Calculated properties

Compound	Symmetry	System	Theory	Remark	Result
Re2LaSi2	Imma, No. 74	r2SCAN-optimized geometry with lattice parameters a < b < c	HSE06 + Boltzmann transport with a constant relaxation time	the same calculation in r2SCAN missed its lab check on Hall coefficients for a constant mean free path; a component's sign depends on the scattering that is assumed; so anisotropic that a polycrystal's value can lie far from the mean	ordinary weak-field Hall coefficient at 295 K (negative if electron-like) (field along a) -7.43 ×10⁻¹⁰ m³/C; ordinary weak-field Hall coefficient at 295 K (negative if electron-like) (field along b) -0.962 ×10⁻¹⁰ m³/C; ordinary weak-field Hall coefficient at 295 K (negative if electron-like) (field along c) 1.78 ×10⁻¹⁰ m³/C; ordinary weak-field Hall coefficient at 295 K (negative if electron-like) (averaged over directions) -2.21 ×10⁻¹⁰ m³/C
Ag2Ba	P6/mmm, No. 191	cell and coordinates from the r²SCAN meta-GGA	HSE06 + Boltzmann transport with a constant mean free path	the same calculation in r2SCAN missed its lab check	ordinary weak-field Hall coefficient at 295 K (negative if electron-like) (field along a) -7.63 ×10⁻¹⁰ m³/C; ordinary weak-field Hall coefficient at 295 K (negative if electron-like) (field along c) -6.74 ×10⁻¹⁰ m³/C; ordinary weak-field Hall coefficient at 295 K (negative if electron-like) (averaged over directions) -7.33 ×10⁻¹⁰ m³/C
ordered PtCd0.5Zn0.5	P4/mmm, No. 123	cell and coordinates from the r²SCAN meta-GGA	HSE06 + Boltzmann transport with a constant mean free path	the same calculation in r2SCAN missed its lab check	ordinary weak-field Hall coefficient at 295 K (negative if electron-like) (field along a) 0.142 ×10⁻¹⁰ m³/C; ordinary weak-field Hall coefficient at 295 K (negative if electron-like) (field along c) 3.57 ×10⁻¹⁰ m³/C; ordinary weak-field Hall coefficient at 295 K (negative if electron-like) (averaged over directions) 1.28 ×10⁻¹⁰ m³/C
NiTiAs	Pnma, No. 62	crystal structure from r2SCAN, cell edges b, a, c in order of increasing length	HSE06 + Boltzmann transport with a constant mean free path	the same calculation in r2SCAN missed its lab check; a component's sign depends on the scattering that is assumed	ordinary weak-field Hall coefficient at 295 K (negative if electron-like) (field along a) 1.63 ×10⁻¹⁰ m³/C; ordinary weak-field Hall coefficient at 295 K (negative if electron-like) (field along b) 3.60 ×10⁻¹⁰ m³/C; ordinary weak-field Hall coefficient at 295 K (negative if electron-like) (field along c) 5.28 ×10⁻¹⁰ m³/C; ordinary weak-field Hall coefficient at 295 K (negative if electron-like) (averaged over directions) 3.50 ×10⁻¹⁰ m³/C
Sn3Ca	Pm-3m, No. 221	cell and coordinates from the r²SCAN meta-GGA	r2SCAN + Boltzmann transport with a constant mean free path	this method missed its lab check; the lattice has imaginary phonons at 295 K in one or more functionals; the bands' parts of the mean Hall coefficient nearly cancel, so unequal scattering could change even its sign	ordinary weak-field Hall coefficient at 295 K (negative if electron-like) 3.52 ×10⁻¹⁰ m³/C
NiScSi3	Cmmm, No. 65	r2SCAN-relaxed structure, c < a < b	HSE06 + Boltzmann transport with a constant mean free path	the same calculation in r2SCAN missed its lab check; a component's sign depends on the scattering that is assumed; so anisotropic that a polycrystal's value can lie far from the mean	ordinary weak-field Hall coefficient at 295 K (negative if electron-like) (field along a) -1.60 ×10⁻¹⁰ m³/C; ordinary weak-field Hall coefficient at 295 K (negative if electron-like) (field along b) 4.17 ×10⁻¹⁰ m³/C; ordinary weak-field Hall coefficient at 295 K (negative if electron-like) (field along c) -3.38 ×10⁻¹⁰ m³/C; ordinary weak-field Hall coefficient at 295 K (negative if electron-like) (averaged over directions) -0.268 ×10⁻¹⁰ m³/C
CaPdIn2	Cmcm	r2SCAN structure, axes a < c < b	r2SCAN + SOC + Boltzmann transport with a constant mean free path	the same calculation in r2SCAN missed its lab check; a component's sign depends on the scattering that is assumed	ordinary weak-field Hall coefficient at 295 K (negative if electron-like) (field along a) -0.774 ×10⁻¹⁰ m³/C; ordinary weak-field Hall coefficient at 295 K (negative if electron-like) (field along b) 3.85 ×10⁻¹⁰ m³/C; ordinary weak-field Hall coefficient at 295 K (negative if electron-like) (field along c) -1.13 ×10⁻¹⁰ m³/C; ordinary weak-field Hall coefficient at 295 K (negative if electron-like) (averaged over directions) 0.647 ×10⁻¹⁰ m³/C
melonite (nickel ditelluride)	-	cell and coordinates from the r²SCAN meta-GGA	PBEsol + Boltzmann transport with a constant relaxation time	the same calculation in r2SCAN missed its lab check on Hall coefficients for a constant mean free path; without dispersion, so weakly bound layers or chains may lie too far apart; a component's sign depends on the scattering that is assumed	ordinary weak-field Hall coefficient at 295 K (negative if electron-like) (field along a) -0.488 ×10⁻¹⁰ m³/C; ordinary weak-field Hall coefficient at 295 K (negative if electron-like) (field along c) -0.857 ×10⁻¹⁰ m³/C; ordinary weak-field Hall coefficient at 295 K (negative if electron-like) (averaged over directions) -0.611 ×10⁻¹⁰ m³/C
YRhGe	Pnma	r2SCAN structure, axes b < a < c	HSE06 + Boltzmann transport with a constant mean free path	the same calculation in r2SCAN missed its lab check	ordinary weak-field Hall coefficient at 295 K (negative if electron-like) (field along a) 3.26 ×10⁻¹⁰ m³/C; ordinary weak-field Hall coefficient at 295 K (negative if electron-like) (field along b) 2.39 ×10⁻¹⁰ m³/C; ordinary weak-field Hall coefficient at 295 K (negative if electron-like) (field along c) -5.59 ×10⁻¹⁰ m³/C; ordinary weak-field Hall coefficient at 295 K (negative if electron-like) (averaged over directions) 0.021 ×10⁻¹⁰ m³/C
Ti3O	P312	r2SCAN structure	r2SCAN + Boltzmann transport with a constant relaxation time	this method missed its lab check on Hall coefficients for a constant mean free path; a component's sign depends on the scattering that is assumed	ordinary weak-field Hall coefficient at 295 K (negative if electron-like) (field along a) -3.10 ×10⁻¹⁰ m³/C; ordinary weak-field Hall coefficient at 295 K (negative if electron-like) (field along c) 1.79 ×10⁻¹⁰ m³/C; ordinary weak-field Hall coefficient at 295 K (negative if electron-like) (averaged over directions) -1.47 ×10⁻¹⁰ m³/C
shandite-type Pb2Rh3Se2	-	cell and coordinates from the r²SCAN meta-GGA	LAK + Boltzmann transport with a constant relaxation time	the same calculation in r2SCAN missed its lab check on Hall coefficients for a constant mean free path; the mean Hall coefficient's sign depends on the scattering that is assumed	ordinary weak-field Hall coefficient at 295 K (negative if electron-like) (field along a) 8.35 ×10⁻¹⁰ m³/C; ordinary weak-field Hall coefficient at 295 K (negative if electron-like) (field along c) 8.44 ×10⁻¹⁰ m³/C; ordinary weak-field Hall coefficient at 295 K (negative if electron-like) (averaged over directions) 8.38 ×10⁻¹⁰ m³/C
C15b Be5Au	-	cell and coordinates from the r²SCAN meta-GGA	PBEsol + Boltzmann transport with a constant relaxation time	the same calculation in r2SCAN missed its lab check on Hall coefficients for a constant mean free path	ordinary weak-field Hall coefficient at 295 K (negative if electron-like) -1.12 ×10⁻¹⁰ m³/C